With HSE06 ΔSCF on r²SCAN+rVV10 geometries, we obtain for a Hf atom (in Cl3Hf; bonded to 3 Cl, and to 3 S of the surface) of the adsorbed product of the step S-H* + HfCl4 → S-HfCl3* + HCl on zinc-blende ZnS(110), with one H2S for each top Zn, a third of them split into SH and H (coverage 0.82 per nm²) (remark: not checked against measurements; the surface is metastable, as it has a lower form; the product may have lower forms; less sure, as electrons probably drifted into a level that the hole pulls down; less sure for a transition metal in a compound) a Hf 4f7/2 BE shift from Hf with 4 bonded Cl neighbors in HfCl4 vapor of -2.33 eV.

Calculations on the band of the O-H stretch of weakly hydrogen-bonded OH bonded to two Al (the lower in wavenumber of 2 such; one mode per cell) at the reacting site after the step O-H* + SiMe2(NMe2)2 → O-SiMe2(NMe2)* + HNMe2 on hydroxylated alpha-Al2O3 (0001) carrying 15.3 × 10¹⁴ bridging OH/cm² (1.4 nm² cell) with rev-vdW-DF2 (remark: the product may have lower forms) yield a bond length averaged over the stretching bonds of 0.968 Å.

With PBE0-D3(BJ)//ωB97X-D3(BJ), we obtain for the dissociation of an isolated WBr3 molecule into WBr2 and Br⁻ upon capture of a free electron (remark: not checked against measurements) a thermochemical reaction threshold ΔE(0 K) of 0.55 eV.

With optB88-vdW//r²SCAN+rVV10, we obtain for the reaction Hf(NEtMe)4 → HfC12H32N4(H)* (in which the surface's O-H bond parts, with what it took from the surface in brackets; Hf(NEtMe)4 = tetrakis(ethylmethylamido)hafnium) at a full inhibitor layer of bis(dimethylamino)dimethylsilane (bound by SiMe2(NMe2)2 + H* → SiC4H12N* + C2H7N; 1.7 per nm²), less one molecule per cell, on amorphous HfO2 film surface with an areal OH density of 6.7/nm² (1.19 nm² cell) (remark: not checked against measurements; one patch of a glass that a learned potential made) a saddle-point energy relative to the isolated reactants of -1.77 eV and a shift of the transition-state energy by the inhibitor, inhibited less uninhibited surface, each at its best site of -0.04 eV.

With r²SCAN, we obtain for substitutional Si on the Ga site at the Ga-core 30° Shockley partial in GaAs [F-43m] (Burgers vector 1/6⟨112⟩, line along ⟨110⟩, glide plane (111), core structure: glide set, with its core atoms paired along the line, one defect per 16.0 Å of line) (remark: this method missed its lab check in Si; includes the potential of a charged line, which depends on the cell) a dislocation binding energy for a Fermi level 0.18 eV above the valence band maximum, positive if attractive of 0.64 eV and a dislocation binding energy for a Fermi level 0.88 eV above the valence band maximum, positive if attractive of 0.64 eV.

Calculations on an O atom (neighbours Ga at 1.93 Å (which has 4 O), Ga at 2.00 Å (6 O), In at 2.23 Å (5 O), In at 2.55 Å (5 O); 2.48 Å from the defect) at an O vacancy (charge 0; the missing O was bonded to 1 In, 1 Ga and 2 Zn; nearest metals Zn at 1.8 Å, Ga at 1.9 Å, In at 2.0 Å, Zn at 2.5 Å and Zn at 3.7 Å) in a-InGaZnO4 (cooling rate 270 K/ps) with r²SCAN with a full core hole (remark: such values missed their lab check; a learned potential made the glass) yield a shift in the O K-edge absorption threshold with respect to the same atom without the defect of -0.59 eV and a centre-of-gravity shift of the O K-edge absorption spectrum with respect to the same atom in the defect-free cell of -0.41 eV.

With RPBE//rev-vdW-DF2, we obtain for the reaction CCHCCHCHO* + O* → CCHCCHCO* + OH* on Ru(0001) an E_a relative to separately adsorbed reactants of 1.64 eV.

With HSE06, we obtain for Ta(i) in zinc-blende CdS (with the pure elements as reservoirs) (remark: a lower state may be missing; a hybrid suits this metal reservoir poorly; not checked against measurements) a formation energy for E_F in the middle of the band gap of 2.37 eV, a favored charge state for the Fermi level at the gap center of 4 e, an E_f(q = +4, E_F = E_VBM) of -1.85 eV, an E_f(q = +2, E_F = E_VBM) of 0.56 eV and an E_f(q = +1, E_F = E_VBM) of 2.41 eV.

Calculations on a Cl atom (in Cl3Hf; bonded to Hf) of reacted HfCl4 (split into Cl3Hf (on Co and Si) and Cl (on Co and Si)) on clean CoSi2(111) surface with Si–Co–Si trilayer termination (coverage 0.91 per nm²) with PBEsol ΔSCF on r²SCAN+rVV10 geometries (remark: not checked against measurements; other products may be lower) yield a chemical shift of the chlorine 2p3/2 binding energy relative to chlorine bonded to hafnium in HfCl4 vapour, corrected by adding the work function of the adsorbate-free surface of -2.56 eV.

With ωB97M-V//r²SCAN+rVV10 with a CCSD(T) cluster correction, we obtain for the etch step (*Si)2(*SiH)SiH + HF(g) + H2O(g) → (*Si)(*SiH)SiHF + *SiH + H2O(g) (HF breaking the Si-Si back bond, with H2O as the proton's relay) on Si(100) 2×1 with both atoms of every dimer bearing one H (1.18 nm² cell) (remark: r2SCAN+rVV10 missed its lab check on barriers) a reaction barrier with respect to the adsorbed reactant of 1.85 eV, a ΔE_TS (relative to the separated reactants) of 1.17 eV and an activation energy of the reverse reaction, measured from the adsorbed products of 1.95 eV.

Calculations on reacted tBuCOOH (turned into C6H13O2 (with CH3 from the slab, on Si)) on trimethylsilylated α-cristobalite SiO2(101) (2.4 OSiMe3/nm², 2.4 OH/nm²) (coverage 0.61 per nm²) with r²SCAN on r²SCAN+rVV10 geometries (remark: one of several forms of this termination; other products may be lower) yield a ΔE_vac relative to the adsorbate-free surface of -0.28 eV.

With r²SCAN+rVV10 with HSE06 band edges, we obtain for Cu(i) in GeAsSe [Pnna] (in the growth that favours it most, with chemical potentials relative to the elements of -0.12 eV for Cu) (remark: a lower state may be missing; not checked against measurements) an E_f(q = +1, E_F = E_VBM) of -0.57 eV, an E_f(q = 0, E_F = E_VBM) of 1.35 eV and a formation energy for E_F in the middle of the band gap of 0.56 eV.

Calculations on the gas-phase reaction Ti(allyl)Cl3 → TiCl3 + allyl with PBE0-D3(BJ) yield a min. d(Ti-C) to the dissociating ligand, reactant structure of 2.168 Å, a longest Ti–C distance to the leaving group in the reactant of 2.451 Å, a sum of Wiberg-Mayer bond orders to the leaving ligand of 1.16, a q_Bader(LG), reactant (LG = leaving group) of -0.26 e and an unrelaxed electronic dissociation energy of 240 kJ mol⁻¹.

With PBE0-D3(BJ)//ωB97X-D3(BJ), we obtain for the fragmentation of gaseous Si(SiH3)Cl3 into SiCl3 and SiH3⁻ upon electron capture (remark: not checked against measurements) a thermochemical reaction threshold ΔE(0 K) of 1.88 eV.

Calculations on the reaction Si2Cl6 → Si(SiCl3)Cl2* + Cl* on clean (100)-oriented TiN surface (1.16 nm² cell) with RPBE//r²SCAN+rVV10 (remark: r2SCAN+rVV10 missed its lab check on barriers; a lower path may exist; an unconfirmed saddle) yield a saddle-point energy relative to the isolated reactants of -0.27 eV.

Calculations on the gas-phase reaction CH3CH2SH + cyclo[OSiH2OSiH2OSiH2OSiH2] → CH3CH2SSiH2OSiH2OSiH2OSiH2OH (second reactant: a molecular model of a siloxane ring of four Si; surface modeled: silica) with PBE0-D3(BJ)//ωB97X-D3(BJ) (remark: not checked against measurements) yield a ΔH‡(298 K) relative to separated reactants on the singlet surface of 109.3 kJ mol⁻¹.